Simulation summary

β-B2O3 (Cmc2_1); r2SCAN; rms displacement along one axis at 298 K (B) 0.056 Å; rms displacement along one axis at 298 K (O) 0.058 Å
Ga2 S2 Te1 (Cc); r2SCAN+rVV10; rms displacement along one axis at 298 K (Ga) 0.108 Å; rms displacement along one axis at 298 K (Te) 0.104 Å; rms displacement along one axis at 298 K (S) 0.120 Å
ZnIn2Se3S (P1); r2SCAN+rVV10; rms displacement along one axis at 298 K (Zn) 0.121 Å; rms displacement along one axis at 298 K (In) 0.115 Å; rms displacement along one axis at 298 K (Se) 0.111 Å; rms displacement along one axis at 298 K (S) 0.113 Å
Br1 Cu1 Ga1 I3 (P1); r2SCAN+rVV10; rms displacement along one axis at 298 K (Cu) 0.171 Å; rms displacement along one axis at 298 K (Ga) 0.137 Å; rms displacement along one axis at 298 K (I) 0.152 Å; rms displacement along one axis at 298 K (Br) 0.158 Å
CrSe2 (R3m); r2SCAN+rVV10; rms displacement along one axis at 298 K (Cr) 0.084 Å; rms displacement along one axis at 298 K (Se) 0.090 Å
Be1 Mg1 Se2 (Cm); r2SCAN; rms displacement along one axis at 298 K (Mg) 0.110 Å; rms displacement along one axis at 298 K (Be) 0.105 Å; rms displacement along one axis at 298 K (Se) 0.094 Å
BiI3 (P-31m); r2SCAN+rVV10; rms displacement along one axis at 298 K (Bi) 0.149 Å; rms displacement along one axis at 298 K (I) 0.166 Å
Mg1 O12 V5 (P1); r2SCAN+U; rms displacement along one axis at 298 K (Mg) 0.090 Å; rms displacement along one axis at 298 K (V) 0.085 Å; rms displacement along one axis at 298 K (O) 0.115 Å
Ba2InGaSe5 (Cmc21); r2SCAN+rVV10; rms displacement along one axis at 298 K (Ba) 0.114 Å; rms displacement along one axis at 298 K (In) 0.127 Å; rms displacement along one axis at 298 K (Ga) 0.114 Å; rms displacement along one axis at 298 K (Se) 0.119 Å
Ag2 Ba1 S3 Se1 V1 (P1); r2SCAN; rms displacement along one axis at 298 K (Ag) 0.187 Å; rms displacement along one axis at 298 K (Ba) 0.127 Å; rms displacement along one axis at 298 K (V) 0.113 Å; rms displacement along one axis at 298 K (Se) 0.127 Å; rms displacement along one axis at 298 K (S) 0.130 Å
Cd1 P1 Sb1 Sn1 (Cc); r2SCAN+rVV10; rms displacement along one axis at 298 K (Cd) 0.135 Å; rms displacement along one axis at 298 K (Sn) 0.108 Å; rms displacement along one axis at 298 K (Sb) 0.113 Å; rms displacement along one axis at 298 K (P) 0.108 Å
Ag2 Ge1 Hg1 S3 Se1 (Cm); r2SCAN; rms displacement along one axis at 298 K (Ag) 0.224 Å; rms displacement along one axis at 298 K (Hg) 0.186 Å; rms displacement along one axis at 298 K (Ge) 0.108 Å; rms displacement along one axis at 298 K (Se) 0.155 Å; rms displacement along one axis at 298 K (S) 0.139 Å
Cd3 S1 Te2 (P3m1); r2SCAN+rVV10; rms displacement along one axis at 298 K (Cd) 0.155 Å; rms displacement along one axis at 298 K (Te) 0.139 Å; rms displacement along one axis at 298 K (S) 0.124 Å
Hg2ZnS3 (Cmc21); r2SCAN; rms displacement along one axis at 298 K (Hg) 0.168 Å; rms displacement along one axis at 298 K (Zn) 0.120 Å; rms displacement along one axis at 298 K (S) 0.118 Å
HgCd5O6 (C2/m); r2SCAN; rms displacement along one axis at 298 K (Hg) 0.084 Å; rms displacement along one axis at 298 K (Cd) 0.081 Å; rms displacement along one axis at 298 K (O) 0.097 Å
Al2 Sr1 Te4 (I422); r2SCAN+rVV10; rms displacement along one axis at 298 K (Sr) 0.134 Å; rms displacement along one axis at 298 K (Al) 0.112 Å; rms displacement along one axis at 298 K (Te) 0.114 Å
Al1 In1 S2 Se1 (Cmc2_1); r2SCAN+rVV10; rms displacement along one axis at 298 K (In) 0.108 Å; rms displacement along one axis at 298 K (Al) 0.104 Å; rms displacement along one axis at 298 K (Se) 0.102 Å; rms displacement along one axis at 298 K (S) 0.105 Å
CdAl2SeS3 (P1); r2SCAN; rms displacement along one axis at 298 K (Cd) 0.122 Å; rms displacement along one axis at 298 K (Al) 0.100 Å; rms displacement along one axis at 298 K (Se) 0.104 Å; rms displacement along one axis at 298 K (S) 0.106 Å
Be5 Se2 Te3 (I-4m2); r2SCAN; rms displacement along one axis at 298 K (Be) 0.098 Å; rms displacement along one axis at 298 K (Te) 0.081 Å; rms displacement along one axis at 298 K (Se) 0.080 Å
B2 F8 Ge1 (C2); r2SCAN+rVV10; rms displacement along one axis at 298 K (Ge) 0.134 Å; rms displacement along one axis at 298 K (B) 0.118 Å; rms displacement along one axis at 298 K (F) 0.145 Å
CdZn4Se5 (I-4m2); r2SCAN; rms displacement along one axis at 298 K (Cd) 0.132 Å; rms displacement along one axis at 298 K (Zn) 0.118 Å; rms displacement along one axis at 298 K (Se) 0.104 Å
Ir1 O6 Sr1 Te1 (P312); r2SCAN; rms displacement along one axis at 298 K (Sr) 0.086 Å; rms displacement along one axis at 298 K (Ir) 0.065 Å; rms displacement along one axis at 298 K (Te) 0.066 Å; rms displacement along one axis at 298 K (O) 0.090 Å
As1 Cd2 P3 Si2 (C2); r2SCAN; rms displacement along one axis at 298 K (Cd) 0.111 Å; rms displacement along one axis at 298 K (Si) 0.082 Å; rms displacement along one axis at 298 K (As) 0.088 Å; rms displacement along one axis at 298 K (P) 0.087 Å
Cd1 Cu2 S2 Si1 Te2 (Fmm2); r2SCAN; rms displacement along one axis at 298 K (Cu) 0.136 Å; rms displacement along one axis at 298 K (Cd) 0.137 Å; rms displacement along one axis at 298 K (Si) 0.093 Å; rms displacement along one axis at 298 K (Te) 0.104 Å; rms displacement along one axis at 298 K (S) 0.103 Å